compound & space group & functional & density [g/cm³] & energy above competing phases [meV/atom] & cohesive energy [eV/atom] & states at Fermi level [per eV per atom] \\
\hline
Lu5Pt2Sn & I4/mcm & PBE & 11.79 & 16 & 5.28 & 0.90 \\